rev-vdW-DF2 predicts that CH₃N(CH)NH₂ adsorbed on the Rh(111) surface has a minimum bond length from adsorbed-species carbon to surface rhodium of 2.00 Å, a minimum bond length from adsorbed-species nitrogen to surface rhodium of 2.09 Å, an intra-adsorbate C–N bond length of 1.48 Å and a d(N–N) in the adsorbate of 1.49 Å.